{"formula": "gas-phase dissociative electron attachment e⁻ + As(OEt) → As⁻ + OEt", "xc": "PBE0-D3(BJ)//ωB97X-D3(BJ)", "remark": "not checked against measurements; a structure keeps a stray imaginary mode", "E_th (thermochemical, 0 K) [eV]": 1.83}
{"formula": "bare (100) face of TiN", "case": "reaction Hf(OiPr)4 → C12H27HfO4* + H* (by C-H scission, on the surface's metal atoms; Hf(OiPr)4 = tetraisopropoxohafnium), surface cell area 1.78 nm²", "xc": "r²SCAN+rVV10", "d_TS(C–H) of the bond cleaved in the reaction [Å]": 1.72, "lower bound on the saddle-point imaginary frequency [cm^-1]": 951, "ZPE(TS) − ZPE(separated reactants) [eV]": -0.14}